HSE run on 2H-AlN, Hᵢ–Ge_Al complex finished: net spin moment (charge +2) = 0 μB, net spin moment (charge 0) = 0 μB, net spin moment (charge -2) = 0 μB
r²SCAN run on YMn₀.₇₅Mo₀.₂₅B₄ (Pbam, No. 55), chemically disordered alloy finished: volume = 9.9 Å³/atom